Calculated properties

| Compound | Method | Result |
|---|---|---|
| Br\|Si3\|H at −2.6% strain with 5×10¹² electrons per cm² | r²SCAN | Stark shift of the gap 26 meV |
| H\|Si1Ge1\|CH3 at −3% strain with 5×10¹² holes per cm² | VASP (PBE, rigid bands) | Stark shift of the gap -70 meV; capacitance-equivalent thickness 1.81 nm |
| H\|Ge2\|H at +0.27% strain with 19.35×10¹² holes per cm² | Our DFT code (LDA, charged gate) | Stark shift of the gap -8 meV; capacitance-equivalent thickness 1.69 nm |
| CN\|Ge2\|H at −2.5% strain with 25×10¹² electrons per cm² | Our DFT code (LDA, rigid bands) | Stark shift of the gap 11 meV; gate voltage -1.26 V; capacitance-equivalent thickness 1.82 nm |
| H\|Si2\|Cl at −2.8% strain with 12×10¹² electrons per cm² | r²SCAN | Stark shift of the gap -27 meV; capacitance-equivalent thickness 1.67 nm |
| H\|Ge1Si1\|H at +2% strain with 16.5×10¹² holes per cm² | VASP (PBE, rigid bands) | Stark shift of the gap 25 meV |
| Br\|Si3\|CH3 with 10×10¹² electrons per cm² | r²SCAN | Stark shift of the gap 23 meV; gate voltage 0.806 V; capacitance-equivalent thickness 1.48 nm |
| Br\|Ge1Si1\|CN at −0.37% strain with 24×10¹² electrons per cm² | Our DFT code (LDA, rigid bands) | Stark shift of the gap 33 meV; gate voltage 1.27 V; capacitance-equivalent thickness 1.39 nm |
| 1% tensile-strained Br/Si1Ge1Si2/methyl film with a sheet electron concentration of 19×10¹² cm⁻² | Our DFT code (LDA, rigid bands) | Stark shift of the gap 85 meV; capacitance-equivalent thickness 1.50 nm |
| H\|Si3\|F at +1% strain with 18×10¹² holes per cm² | Our DFT code (LDA, charged gate) | Stark shift of the gap -50 meV; gate voltage -1.74 V; capacitance-equivalent thickness 1.74 nm |
| Br\|Si3Ge1\|H at −2.6% strain with 12×10¹² electrons per cm² | Our DFT code (LDA, charged gate) | Stark shift of the gap -115 meV; capacitance-equivalent thickness 1.43 nm |
| CCH\|Si1Ge2Si1\|H at +0.5% strain with 4×10¹² holes per cm² | Our DFT code (LDA, charged gate) | Stark shift of the gap -25 meV; gate voltage 0.913 V; capacitance-equivalent thickness 2.17 nm |